Calculated properties

r2SCAN+SOC predicts that a neutral V_Ca center in CaIr2Zn4 (space group I4/mmm) (28-atom cell) has an electronic density of states near the Fermi level (within about 0.4 eV) of 0.494 states/eV per atom.
DFT-r2SCAN predicts that a Pd_Rh center in Mg2RhSn (space group P6_3/mmc) (1 in 8) has an electronic density of states near the Fermi level (within about 0.4 eV) of 0.328 states/eV per atom.
DFT-PBEsol predicts that a neutral O vacancy in Sc4CNO2 (space group I4/mmm) (40-atom cell) has an electronic density of states near the Fermi level (within about 0.4 eV) of 0.215 states/eV per atom.
DFT-PBEsol gives Mn2Fe2PdNi (space group Amm2) (remark: doubtful) an electronic density of states near the Fermi level (within about 0.4 eV) of 1.178 states/eV per atom, a DOS spin polarization near EF of -8.26 % and a maximum spin magnetic moment on a single atom of 2.300 Bohr magnetons.
r2SCAN+rVV10 predicts that a neutral Li interstitial in Ag2TcI6 (space group R-3) (36-atom cell) has an electronic density of states near the Fermi level (within about 0.4 eV) of 0.780 states/eV per atom.
SCAN gives NaPb4B3N6 (space group Im-3m) an electronic density of states near the Fermi level (within about 0.4 eV) of 0.097 states/eV per atom.
r2SCAN+rVV10 predicts that a Hf_Ta center (site 2 of 2) in 6R-TaSe2 (space group R3m) (25% Hf) has an electronic density of states near the Fermi level (within about 0.4 eV) of 0.488 states/eV per atom.
DFT-r2SCAN predicts that Nb4Ru (space group R-3m) has an electronic density of states near the Fermi level (within about 0.4 eV) of 0.650 states/eV per atom.
r2SCAN+SOC predicts that a W_Ta center in TaNb2Ru5 (space group Pbam) (1 in 4) has an electronic density of states near the Fermi level (within about 0.4 eV) of 0.494 states/eV per atom.
DFT-PBEsol predicts that a neutral Rh_i center in CaMg8Rh4 (space group C2/m) (26-atom cell) has an electronic density of states near the Fermi level (within about 0.4 eV) of 0.538 states/eV per atom.
DFT-PBEsol predicts that TiNb2Ge6 (space group C222) has an electronic density of states near the Fermi level (within about 0.4 eV) of 0.330 states/eV per atom.
DFT (LDA) gives a Fe_Co center (site 6 of 6) in Ru3IrCo3 (space group P3m1) (16.7% Fe) an electronic density of states near the Fermi level (within about 0.4 eV) of 1.204 states/eV per atom and a DOS spin polarization near EF of -8.78 %.
DFT-r2SCAN predicts that a Mn_Rh center in CsCl-type RhIn (space group Pm-3m) (1 in 16) has an electronic density of states near the Fermi level (within about 0.4 eV) of 0.408 states/eV per atom.
DFT-r2SCAN gives a neutral H_i center in Au4Cu (space group C2/m) (30-atom cell) an electronic density of states near the Fermi level (within about 0.4 eV) of 0.262 states/eV per atom.
HSE12s predicts that Ca3Au2Ga7 (space group C2/m) has an electronic density of states near the Fermi level (within about 0.4 eV) of 0.298 states/eV per atom.
DFT (LDA) gives a neutral Ca vacancy in CaLaSe2 (space group I41/amd) (32-atom cell) an electronic density of states near the Fermi level (within about 0.4 eV) of 0.340 states/eV per atom.
DFT (LDA) predicts that a neutral Sb-on-Sr antisite in Sr2PdPt3Sb4 (space group P-4m2) (30-atom cell) has an electronic density of states near the Fermi level (within about 0.4 eV) of 0.434 states/eV per atom.
r2SCAN+rVV10 gives La9Co2Sn3 (space group P-3m1) an electronic density of states near the Fermi level (within about 0.4 eV) of 0.808 states/eV per atom.
SG4 gives N substituting for C (site 2 of 4) in Hf5Ti2C7 (space group C2/m) (1 in 21) an electronic density of states near the Fermi level (within about 0.4 eV) of 0.147 states/eV per atom.
WC gives Sb substituting for Al in beta1-Cu3Al (space group Fm-3m) (1 in 8) an electronic density of states near the Fermi level (within about 0.4 eV) of 0.268 states/eV per atom.
HSE12s gives a neutral Sn_Ti center in ZrTi2SnSe8 (space group C2/m) (36-atom cell) an electronic density of states near the Fermi level (within about 0.4 eV) of 0.116 states/eV per atom.
rev-vdW-DF2 gives a neutral V_Ru center in Ta2NbRu (space group Fm-3m) (32-atom cell) an electronic density of states near the Fermi level (within about 0.4 eV) of 0.790 states/eV per atom.
DFT-HSE06 gives a Mg_In center in Th2Pd2In (space group P4/mbm) (1 in 6) an electronic density of states near the Fermi level (within about 0.4 eV) of 0.583 states/eV per atom.
DFT-HSE06 gives a neutral V_Sn center in Pt9CuSn2 (space group P4/mmm) (24-atom cell) an electronic density of states near the Fermi level (within about 0.4 eV) of 0.624 states/eV per atom.
DFT-PBEsol gives a neutral In_Cu center (site 4 of 4) in AgCu3In (space group P-1) (30-atom cell) an electronic density of states near the Fermi level (within about 0.4 eV) of 0.298 states/eV per atom.
DFT-PBEsol gives Sn substituting for In in Zr2InC (space group R-3m) (1 in 7) an electronic density of states near the Fermi level (within about 0.4 eV) of 0.328 states/eV per atom.
DFT-PBEsol predicts that TmFe4Cu3O12 (space group Im-3) has an electronic density of states near the Fermi level (within about 0.4 eV) of 0.792 states/eV per atom, a DOS spin polarization near EF of -50.31 % and a maximum spin magnetic moment on a single atom of 1.700 Bohr magnetons.
DFT-PBEsol gives a neutral He_i center in LaTiO3 (space group R-3c) (30-atom cell) an electronic density of states near the Fermi level (within about 0.4 eV) of 0.449 states/eV per atom.
r2SCAN+D3(BJ) predicts that a neutral V_Se center (site 3 of 4) in TiPt3Se8 (space group P-3m1) (36-atom cell) has an electronic density of states near the Fermi level (within about 0.4 eV) of 0.289 states/eV per atom.
DFT-r2SCAN predicts that a Mg_Fe center (next to 8 Fe) in D03 Fe3Ga (1 in 24) has an electronic density of states near the Fermi level (within about 0.4 eV) of 0.759 states/eV per atom, a DOS spin polarization near EF of -56.32 %, a total spin moment per cell of 58.86 Bohr magnetons and a maximum spin magnetic moment on a single atom of 2.755 Bohr magnetons.
vdW-DF3-opt2 gives a neutral V_Nb center in Ta2NbSb (space group P4_2/mmc) (32-atom cell) an electronic density of states near the Fermi level (within about 0.4 eV) of 0.640 states/eV per atom.
vdW-DF2 predicts that Sr2Au3AgGa4 (space group C222) has an electronic density of states near the Fermi level (within about 0.4 eV) of 0.548 states/eV per atom.